Computed values

Crystal & Space group & System & Method & Result & expt. \\
\hline
Al$_8$Se$_5$S$_3$ & Pm, monoclinic & cadmium substitutional on aluminum (Cd$_{Al}$) (site 7 of 8), 1 in 16 & PBE+D3(BJ) & substitutional energy 1.56 eV & - \\
Au$_5$Ag & - & (100) thin film, about 14 Å thick ({111} on the underlying cubic axes) & DFT (PBEsol) & density of states within about 0.2 eV of the Fermi energy 0.280 states/eV per atom & - \\
Cd$_5$S$_3$SeTe & R3m, rhombohedral & (11$\bar{2}$0) face, 4.2 Å film & DFT (PBE) & CBM depth below vacuum 3.68 eV & - \\
GaAl4Sb5 & Imm2 & (100) surface, 8.7 Å film & PET-MAD-S 1.6 (machine-learned potential) & surface formation energy 0.65 J m⁻² & - \\
cubic lithium antimonide & - & neutral hydrogen interstitial (H$_{i}$), 32-atom cell, Sb-rich & DFT (PBEsol) & E$_f$ 1.11 eV & - \\
HfZrC & Pmn2$_1$, orthorhombic & molybdenum substitutional on hafnium (Mo$_{Hf}$), 1 in 8 & DFT (r2SCAN) & lattice parameter a 3.357 Å; unit-cell parameter b 5.432 Å; lattice parameter c 5.419 Å; ⟨d$_{NN}$⟩ (dopant site, 3-fold coordination) 2.171 Å; volumetric strain based on volume per atom -1.833 % & - \\
GeBi$_2$Se$_2$Te$_2$ & R3m, rhombohedral & - & rev-vdW-DF2 & heat of formation -0.23 eV per atom & - \\
low cristobalite (silicon dioxide) & - & (100) face, 5.0 Å film & DFT (LDA) & valence band maximum below the vacuum level 8.60 eV & SiO2 (amorphous): ionisation energy = 9.4 eV \\
MoCoSi & F$\bar{4}$3m, cubic & (110) face, 5.8 Å film & DFT (PBEsol) & density of states within about 0.2 eV of the Fermi energy 0.616 states/eV per atom; largest on-site spin moment 0.000 μ_B & - \\
Cd$_4$S$_2$TeSe & Pm, monoclinic & - & GLLB-SC & calculated energy band gap 0.91 eV & - \\
GaInAsSb & R3m, rhombohedral & - & DFT (PBE) & lattice parameter a 4.388 Å; lattice parameter c 21.47 Å & - \\
WMoN & I$\bar{4}$m2, tetragonal & (100) face, 6.3 Å film & DFT (PBEsol) & mean distance to the closest neighbouring atom 2.068 Å; slab thickness d between the centres of the outermost atoms 4.580 Å; shortest interatomic distance 2.003 Å & - \\